First-principles data

* Mo(CH2CHCH2)Cp adsorbed on Mo(111): optB88-vdW//rev-vdW-DF2 (remark: the same calculation in rev-vdW-DF2 missed its lab check) formation energy E_f with respect to solid molybdenum and gaseous CH4 and H2 5.56 eV